Simulation summary

At the r2SCAN+SOC level, a Ga-on-Ge substitution in IrGe2 [Fm-3m] (1 out of 16) shows a substitution energy of -0.23 eV.
According to r2SCAN meta-GGA, a Ga-on-In substitution in AlIn4As5 [I-4] (1 out of 16) has a substitution energy of -0.03 eV.
According to SevenNet-0 (machine-learned potential), a Mn-on-Pb substitution in lead diselenide [I4/mcm] (1 out of 8) has a substitution energy of 0.80 eV.
At the r2SCAN+rVV10+SOC level, a P-on-Te substitution in CaGeTe2 [R-3m] (1 out of 14) shows a substitution energy of 1.30 eV.
According to r2SCAN+rVV10, a Br-on-O substitution in hexagonal delafossite CuYO2 (1 out of 16) (remark: doubtful: it includes the strain energy of another functional's geometry) has a substitution energy of 3.91 eV.
According to r2SCAN+rVV10, Ti substituting for Al (site 2 of 2) in In3AlAs4 [Cm] (1 in 6) has a substitution energy of 0.50 eV.
According to HSE06 hybrid DFT, an O-on-N substitution (site 5 of 6) in WBaN3 [P1] (1 out of 18) (remark: doubtful: it includes the strain energy of another functional's geometry) has a substitution energy of -3.12 eV.
At the PET-OMAD-S (machine-learned potential) level, a Li-on-Na substitution in InCa3Na3P4 [P63mc] (1 out of 12) shows a substitution energy of -0.23 eV.
At the AM05 level, Ge substituting for Bi in Au5CuBi [P4/mmm] (1 in 4) (remark: doubtful: it includes the strain energy of another functional's geometry) shows a substitution energy of 0.57 eV.
According to r2SCAN+rVV10, an Al-on-Si substitution (next to 1 C) in Si6CGe5 [C222] (1 out of 12) (remark: doubtful) has a substitution energy of -0.02 eV.
At the DFT (PBEsol) level, an In-on-Al substitution (next to 4 As) in Al3GaP2As2 [P-4m2] (1 out of 12) shows a substitution energy of 0.65 eV.
According to DFT (PBEsol), a Cu-on-Pt substitution in A15 PtNb3 [Pm-3n] (1 out of 8) has a substitution energy of 1.82 eV.
According to PET-MAD-S 1.6 (machine-learned potential), an Ag-on-Mg substitution (site 2 of 3) in Mg7Sb [P-6m2] (1 out of 42) has a substitution energy of -0.14 eV.
According to HSE06 hybrid DFT, a Ge-on-In substitution (site 2 of 3) in In4CuAg3Te8 [P-4] (1 out of 8) (remark: doubtful: it includes the strain energy of another functional's geometry) has a substitution energy of 1.70 eV.
According to DFT (PBEsol), an Ir-on-Rh substitution in Al4RhEuSi2 [P4/mmm] (1 out of 4) has a substitution energy of -0.05 eV.
At the DFT-LDA level, a Cl-on-Se substitution in YCaSe2 [R-3m] (1 out of 14) (remark: doubtful: it includes the strain energy of another functional's geometry) shows a substitution energy of 0.68 eV.
According to MACE-MPA-0 (machine-learned potential), a Pt-on-Cu substitution (site 2 of 2) in enargite-type copper selenophosphate (1 out of 12) has a substitution energy of 0.63 eV.
At the WC level, a Bi-on-Se substitution (next to 2 Pb and 4 Sn) in SnPbSe2 [P-1] (1 out of 12) (remark: doubtful: it includes the strain energy of another functional's geometry) shows a substitution energy of 1.71 eV.
At the HSE06 hybrid DFT level, a Se-on-S substitution in HgCuAgSiS4 [I-4] (1 out of 16) (remark: doubtful: it includes the strain energy of another functional's geometry) shows a substitution energy of 0.22 eV.
According to r2SCAN meta-GGA, a S-on-N substitution (site 2 of 2) in Sc3MgN [P1] (1 out of 6) has a substitution energy of 0.57 eV.
According to DFT (PBEsol), a Na-on-Li substitution in LiCl2 [P-1] (1 out of 8) has a substitution energy of 0.20 eV.
At the r2SCAN+D3(BJ) level, a Sn-on-In substitution in In2Rh3Y3 [P63/mcm] (1 out of 8) (remark: doubtful: it includes the strain energy of another functional's geometry) shows a substitution energy of -0.11 eV.
At the HSE06 hybrid DFT level, a Cd-on-Mg substitution in PtRh2Mg [P4/mmm] (1 out of 8) shows a substitution energy of 1.45 eV.
According to SevenNet-l3i5 (machine-learned potential), a Sb-on-Mo substitution in MoW3Se4Te4 [P-6m2] (1 out of 4) (remark: doubtful: it includes the strain energy of another functional's geometry) has a substitution energy of 2.82 eV.
At the HSE06 hybrid DFT level, a Ti-on-vanadium substitution (6-fold site) in Mo3V3B4 [C2] (1 out of 9) (remark: doubtful: it includes the strain energy of another functional's geometry) shows a substitution energy of -0.25 eV.
According to PET-OMat-S (machine-learned potential), a Co-on-Pt substitution (site 1 of 2) in Al16Pt7Ti6 [Fm-3m] (1 out of 7) has a substitution energy of 1.10 eV.
According to SCAN+rVV10, a F-on-P substitution in chalcopyrite cadmium germanium phosphide (1 out of 16) (remark: doubtful: it includes the strain energy of another functional's geometry) has a substitution energy of -1.46 eV.
According to HSE06 hybrid DFT, a Cl-on-Te substitution in stannite HgCu2SiTe4 [I-42m] (1 out of 16) (remark: doubtful: it includes the strain energy of another functional's geometry) has a substitution energy of 0.54 eV.
At the HSE06 hybrid DFT level, a Pt-on-Ru substitution in GaRu2B [C2/c] (1 out of 12) (remark: doubtful: it includes the strain energy of another functional's geometry) shows a substitution energy of 0.29 eV.
At the HSE06 hybrid DFT level, Hf substituting for Zr (site 1 of 3) in Zr5TiN6 [C2/m] (1 in 15) (remark: doubtful: it includes the strain energy of another functional's geometry) shows a substitution energy of 0.09 eV.
According to DFT (PBEsol), a Ga-on-Ge substitution in Cu3Ca2Ge [P63/mmc] (1 out of 6) has a substitution energy of 0.26 eV.
At the DFT-LDA level, a Te-on-I substitution (site 2 of 3) in ZrI2Cl [Amm2] (1 out of 16) (remark: doubtful: it includes the strain energy of another functional's geometry) shows a substitution energy of 0.59 eV.